With r²SCAN+D3(BJ), we obtain for trigonal Hf1 S1 Se1 in P3m1 a hole conductivity effective mass (directional harmonic mean) of 0.332 m_0.

With r²SCAN, we obtain for trigonal Cd1 Mg1 O3 Zn1 in P3m1 (biaxial ε_∥ = +1%, (11-20) plane) a theoretical E_gap of 1.56 eV.

With MS2, we obtain for orthorhombic Br3 Cl3 Cs2 Sn2 in Pmm2 a m_e* of 0.25 m_0.

With PBEsol, we obtain for Li4CuAsF3 in P6/mmm (at 1.5 GPa) a mean atomic volume of 12.2 Å^3/atom.

Calculations on trigonal Be1 Te4 Zn3 in P3m1 with PET-OMat-S (machine-learned potential) (remark: without LO-TO splitting) yield a highest phonon wavenumber at q = 0 (without LO–TO splitting) of 450 cm⁻¹.

With r²SCAN, we obtain for monoclinic Ag1 Bi1 O2 in C2/c a hole conductivity effective mass (directional harmonic mean) of 0.439 m_0.

When InSb (F-43m) is measured, the bulk modulus is 47 GPa (zincblende). Calculations on zincblende InSb in F-43m with r²SCAN yield a compression modulus of 44 GPa.

Calculations on trigonal Al1 In2 N6 Sc3 in P3m1 with PBE yield a unit cell dimension a of 3.490 Å, a c lattice constant of 16.37 Å, a crystallographic density D_x of 4.572 g/cm³ and an average nearest-neighbor distance of 2.072 Å.